aqueous conversion of [Fe(C3H7NO2)(OH)(H2O)4]²⁺ (octahedral, sextet, ligand bound by 1 carboxyl O, protonated at amine N) to [Fe(C3H6NO2)(H2O)4]²⁺ (octahedral, sextet, ligand bound by 1 amine N and 1 carboxyl O), balanced by liquid water; ligand, in any protonation state: L-alaninate; LC-ωPBE-D3(BJ)/SMD//B3LYP-D4 with no outer waters (remark: not checked against measurements); standard free energy change ΔG° at 25 °C 4.2 kJ/mol
aqueous conversion of [Cu(CN)(H2O)3] (roughly tetrahedral, singlet, ligand bound by 1 C) to [Cu(CN)(H2O)2] (trigonal planar, singlet, ligand bound by 1 C), balanced by liquid water; ligand, in any protonation state: cyanide; r2SCAN-D4/SMD//B3LYP-D4 with no outer waters (remark: not checked against measurements); standard free energy change ΔG° at 25 °C -1.2 kJ/mol
aqueous conversion of [Co(C2H8N2)(H2O)4]³⁺ (octahedral, singlet, ligand bound by 2 amine N) to [Co(C2H9N2)(OH)(H2O)4]³⁺ (octahedral, singlet, ligand bound by 1 amine N, protonated at amine N), balanced by liquid water; ligand, in any protonation state: ethylenediamine; ωB97M-V/SMD//B3LYP-D4 with no outer waters (remark: not checked against measurements); standard free energy change ΔG° at 25 °C 38.4 kJ/mol
aqueous conversion of [Pb(C3H4N2)(OH)(H2O)2]⁺ (distorted seesaw, singlet, ligand bound by 1 ring N, protonated at ring N) to [Pb(C3H4N2)(OH)]⁺ (bent, singlet, ligand bound by 1 ring N, protonated at ring N), balanced by liquid water; ligand, in any protonation state: pyrazole; LC-ωPBE-D3(BJ)/SMD//B3LYP-D4 with no outer waters (remark: not checked against measurements); standard free energy change ΔG° at 25 °C 3.0 kJ/mol
the aqueous conversion of [Fe(C4H4O5)(H2O)4]⁺ (octahedral, sextet, ligand bound by 1 alcohol O and 1 carboxyl O, protonated at carboxyl O) to [Fe(C4H5O5)(OH)(H2O)3]⁺ (octahedral, sextet, ligand bound by 1 alcohol OH and 1 carboxyl O, protonated at carboxyl O and coordinated alcohol O), balanced by liquid water; ligand, in any protonation state: L-malate; ωB97M-V/SMD//B3LYP-D4 with no outer waters (remark: not checked against measurements); standard free energy change ΔG° at 25 °C 14.1 kJ/mol
aqueous conversion of [Mg(C5H7O2)(H2O)4]⁺ (octahedral, singlet, ligand bound by 2 carbonyl O) to [Mg(C5H7O2)(H2O)3]⁺ (trigonal bipyramidal, singlet, ligand bound by 2 carbonyl O), balanced by liquid water; ligand, in any protonation state: acetylacetonate; PBE0-D3(BJ)/SMD//B3LYP-D4 with no outer waters (remark: not checked against measurements); standard free energy change ΔG° at 25 °C 9.0 kJ/mol
aqueous conversion of [CuF(H2O)5]⁺ (octahedral, doublet) to [CuF(H2O)4]⁺ (square pyramidal, doublet), water in the balanced reaction taken as liquid; PBE0-D3(BJ)/SMD//B3LYP-D4 with no outer waters (remark: not checked against measurements); standard free energy change ΔG° at 25 °C -1.1 kJ/mol
aqueous conversion of [TeO(C2H4NO2)(OH)4]⁻ (octahedral, singlet, ligand bound by 1 amine N) to [TeO2(C2H4NO2)(OH)2]⁻ (octahedral, singlet, ligand bound by 1 amine N and 1 carboxyl O), balanced by liquid water; ligand, in any protonation state: glycinate; ωB97M-V/SMD//B3LYP-D4 with no outer waters (remark: not checked against measurements); standard free energy change ΔG° at 25 °C 7.4 kJ/mol
aqueous conversion of [Cu(C2H4NO2)(H2O)4]⁺ (octahedral, doublet, ligand bound by 1 amine N and 1 carboxyl O) to [Cu(C2H4NO2)(H2O)3]⁺ (square pyramidal, doublet, ligand bound by 1 amine N and 1 carboxyl O), balanced by liquid water; ligand, in any protonation state: glycinate; PBE0-D3(BJ)/SMD//B3LYP-D4 with no outer waters (remark: not checked against measurements); standard free energy change ΔG° at 25 °C -4.4 kJ/mol
aqueous conversion of [Pb(CH2N5)(H2O)4]⁺ (roughly square pyramidal, singlet, ligand bound by 1 ring N) to [Pb(CH2N5)(H2O)3]⁺ (seesaw, singlet, ligand bound by 1 ring N), balanced by liquid water; ligand, in any protonation state: 5-aminotetrazolate; r2SCAN-D4/SMD//B3LYP-D4 with no outer waters (remark: not checked against measurements); standard free energy change ΔG° at 25 °C 6.2 kJ/mol
the aqueous conversion of [Cd(C2O4)(H2O)4] (octahedral, singlet, ligand bound by 2 carboxyl O) to [Cd(C2O4)(H2O)5] (capped trigonal prismatic, singlet, ligand bound by 2 carboxyl O), balanced by liquid water; ligand, in any protonation state: oxalate; ωB97M-V/SMD//B3LYP-D4 with 12 explicit outer waters and a learned potential's vibrations (remark: not checked against measurements; unsure by about 10 kJ/mol); standard free energy change ΔG° at 25 °C 12.0 kJ/mol
aqueous conversion of [BaF(OH)(H2O)6] (square antiprismatic, singlet) to [BaF(OH)(H2O)4] (trigonal prismatic, singlet), water in the balanced reaction taken as liquid; ωB97M-V/SMD//B3LYP-D4 with 12 explicit outer waters and a learned potential's vibrations (remark: not checked against measurements; unsure by about 10 kJ/mol); standard free energy change ΔG° at 25 °C 14.0 kJ/mol
aqueous conversion of [TiF(OH)4(H2O)]⁻ (octahedral, singlet) to [TiOF(OH)2]⁻ (tetrahedral, singlet), water in the balanced reaction taken as liquid; ωB97M-V/SMD//B3LYP-D4 with 12 explicit outer waters and a learned potential's vibrations (remark: not checked against measurements; unsure by about 10 kJ/mol); standard free energy change ΔG° at 25 °C 11.0 kJ/mol
aqueous conversion of [YF4(OH)(H2O)2]²⁻ (pentagonal bipyramidal, singlet) to [YF4(OH)]²⁻ (trigonal bipyramidal, singlet), water in the balanced reaction taken as liquid; PBE0-D3(BJ)/SMD//B3LYP-D4 with no outer waters (remark: not checked against measurements); standard free energy change ΔG° at 25 °C -21.4 kJ/mol
the aqueous conversion of [Zn(C2H8N2)2(H2O)2]²⁺ (octahedral, singlet, ligand bound by 4 amine N) to [Zn(C2H8N2)2(H2O)]²⁺ (trigonal bipyramidal, singlet, ligand bound by 4 amine N), balanced by liquid water; ligand, in any protonation state: ethylenediamine; r2SCAN-D4/SMD//B3LYP-D4 with no outer waters (remark: not checked against measurements); standard free energy change ΔG° at 25 °C -2.3 kJ/mol
aqueous conversion of [Pb(C2H2N3)(H2O)3]⁺ (distorted seesaw, singlet, ligand bound by 1 ring N) to [Pb(C2H3N3)(OH)(H2O)]⁺ (trigonal pyramidal, singlet, ligand bound by 1 ring N, protonated at ring N), balanced by liquid water; ligand, in any protonation state: 1,2,4-triazole; ωB97M-V/SMD//B3LYP-D4 with no outer waters (remark: not checked against measurements); standard free energy change ΔG° at 25 °C 6.9 kJ/mol
aqueous conversion of [Ce(C3H3O4)(OH)(H2O)6]²⁺ (square antiprismatic, singlet, ligand bound by 1 carboxyl O, protonated at carboxyl O) to [Ce(C3H2O4)(H2O)7]²⁺ (tricapped trigonal prismatic, singlet, ligand bound by 2 carboxyl O), balanced by liquid water; ligand, in any protonation state: malonate; r2SCAN-D4/SMD//B3LYP-D4 with no outer waters (remark: not checked against measurements); standard free energy change ΔG° at 25 °C 9.8 kJ/mol
aqueous conversion of [Cu(C2O4)(H2O)]⁻ (distorted T-shaped, singlet, ligand bound by 2 carboxyl O) to [Cu(C2O4)(H2O)2]⁻ (T-shaped, singlet, ligand bound by 1 carboxyl O), balanced by liquid water; ligand, in any protonation state: oxalate; LC-ωPBE-D3(BJ)/SMD//B3LYP-D4 with no outer waters (remark: not checked against measurements); standard free energy change ΔG° at 25 °C 26.3 kJ/mol
aqueous conversion of [In(NH2OH)2(H2O)4]³⁺ (octahedral, singlet, ligand bound by 2 O on N, protonated at amine N ×2) to [In(NH2OH)2(H2O)5]³⁺ (capped octahedral, singlet, ligand bound by 2 O on N, protonated at amine N ×2), balanced by liquid water; ligand, in any protonation state: hydroxylamine; LC-ωPBE-D3(BJ)/SMD//B3LYP-D4 with no outer waters (remark: not checked against measurements); standard free energy change ΔG° at 25 °C 23.3 kJ/mol
aqueous conversion of [Ge(H2SiO4)(OH)4]²⁻ (trigonal bipyramidal, singlet, ligand bound by 1 O, protonated at O ×2) to [GeO(H2SiO4)(OH)2]²⁻ (tetrahedral, singlet, ligand bound by 1 O, protonated at O ×2), balanced by liquid water; ligand, in any protonation state: silicate; LC-ωPBE-D3(BJ)/SMD//B3LYP-D4 with no outer waters (remark: not checked against measurements); standard free energy change ΔG° at 25 °C 5.1 kJ/mol
the aqueous conversion of [NbOF3(H2O)2] (distorted octahedral, singlet) to [NbOF3(H2O)3] (pentagonal bipyramidal, singlet), balanced by liquid water; PBE0-D3(BJ)/SMD//B3LYP-D4 with no outer waters (remark: not checked against measurements); standard free energy change ΔG° at 25 °C 31.1 kJ/mol
the aqueous conversion of [LaF2(H2O)6]⁺ (dodecahedral, singlet) to [LaF2(H2O)5]⁺ (capped trigonal prismatic, singlet), balanced by liquid water; LC-ωPBE-D3(BJ)/SMD//B3LYP-D4 with no outer waters (remark: not checked against measurements); standard free energy change ΔG° at 25 °C -3.7 kJ/mol
aqueous conversion of [Cu(S2O3)(H2O)3] (square pyramidal, doublet, ligand bound by 1 S and 1 sulfuryl O) to [Cu(S2O3)(H2O)5] (octahedral, doublet, ligand bound by 1 S), balanced by liquid water; ligand, in any protonation state: thiosulfate; ωB97M-V/SMD//B3LYP-D4 with 12 explicit outer waters and a learned potential's vibrations (remark: not checked against measurements; unsure by about 10 kJ/mol); standard free energy change ΔG° at 25 °C 21.0 kJ/mol
aqueous conversion of [CeF(OH)(H2O)6]²⁺ (square antiprismatic, singlet) to [CeF(OH)(H2O)5]²⁺ (capped trigonal prismatic, singlet), water in the balanced reaction taken as liquid; r2SCAN-D4/SMD//B3LYP-D4 with no outer waters (remark: not checked against measurements); standard free energy change ΔG° at 25 °C 3.8 kJ/mol